DFT results

GaAl2PAs2 (P3m1), +2.25% biaxial strain in the (0001) plane
functional: GW (G₀W₀@PBE)
theoretical direct gap E$_{g}$,dir: 1.330 eV

antifluorite dimagnesium plumbide, at 4 GPa
functional: hybrid DFT (HSE06)
theoretical direct gap E$_{g}$,dir: 1.174 eV

tetragonal ordered Ga$_{0.125}$Al$_{0.875}$As (P-4m2)
functional: DFT-LDA
theoretical direct gap E$_{g}$,dir: 1.424 eV

monoclinic ordered Ga$_{0.75}$Al$_{0.25}$P (Cm), -1.5% biaxial strain in the (001) plane
functional: MS2
theoretical direct gap E$_{g}$,dir: 1.853 eV

rhombohedral MgZrN$_{2}$ (R-3m), on the lattice of CdZrN2
functional: DFT (PBE)
theoretical direct gap E$_{g}$,dir: 2.127 eV

orthorhombic Al$_{4}$PAs$_{2}$Sb (Pmm2)
functional: GW (G₀W₀@PBE)
theoretical direct gap E$_{g}$,dir: 1.412 eV

orthorhombic Sr$_{2}$OI$_{2}$ (Cmmm)
functional: LAK
theoretical direct gap E$_{g}$,dir: 3.307 eV

platinum(IV) selenide, 2D sheet
functional: DFT (PBE)
theoretical direct gap E$_{g}$,dir: 1.496 eV

pyrophanite (MnTiO3) (R-3)
functional: PBE+U
theoretical direct gap E$_{g}$,dir: 2.420 eV

SiSe2 (I-42d)
functional: HSE06@PBE
theoretical direct gap E$_{g}$,dir: 3.463 eV

orthorhombic TlBiI$_{4}$ (Cmmm)
functional: HSE06@PBE
theoretical direct gap E$_{g}$,dir: 1.462 eV

rhombohedral GaAlPAs (R3m), +1% biaxial strain in the (11-20) plane, other dimensions held
functional: HSE06@PBE
theoretical direct gap E$_{g}$,dir: 1.953 eV